Computed values

Crystal & Space group & System & Method & Result & observed \\
\hline
Ba1 Cu1 O7 P2 & P-1, triclinic & - & r2SCAN & a 5.225 Å; cell length b 7.428 Å; unit-cell parameter c 7.598 Å & - \\
hcp cobalt & P63/mmc, hexagonal & - & PBEsol & a 2.456 Å; unit-cell parameter c 3.969 Å & a = 2.51, c = 4.09 Å (hcp, 298 K) \\
triclinic cadmium pyroborate & P-1, #2 & substitutional zinc on the boron site (site 1 of 2), 1/8 substitution & HSE06 & a 3.474 Å; cell length b 6.570 Å; unit-cell parameter c 10.01 Å; average bond length at the dopant site (3 nearest neighbors) 1.863 Å; relative variation of the volume per atom 4.068 % & - \\
Ca1 In1 Mg1 & Pnma, orthorhombic & - & r2SCAN & a 7.778 Å; cell length b 4.851 Å; unit-cell parameter c 8.753 Å & - \\
gallium niobate (GaNbO4) & I-4, tetragonal & point defect Mo_Nb, 1-in-4 replacement & r2SCAN & a 6.009 Å; unit-cell parameter c 8.215 Å; average bond length at the dopant site (4 nearest neighbors) 1.816 Å; relative variation of the volume per atom -1.451 % & - \\
Hg6S5Se & Cm & - & r2SCAN & a 7.317 Å; cell length b 4.229 Å; unit-cell parameter c 20.90 Å; mass density 7.461 g/cm3; average nearest-neighbor distance ⟨dNN⟩ 2.576 Å; average distance from Hg to its 4 nearest neighbors 2.591 Å & - \\
SnZnO2 & Pm & - & r2SCAN & a 4.722 Å; cell length b 3.309 Å; unit-cell parameter c 7.641 Å; mass density 6.017 g/cm3; average nearest-neighbor distance ⟨dNN⟩ 2.013 Å; angle β between the conventional lattice vectors a and c 92.64 deg & - \\
Ir1 Mn1 Ti1 Zn1 & F-43m, cubic & - & r2SCAN & a 6.124 Å; mass density 10.43 g/cm3; average nearest-neighbor distance ⟨dNN⟩ 2.652 Å; smallest interatomic separation 2.652 Å & - \\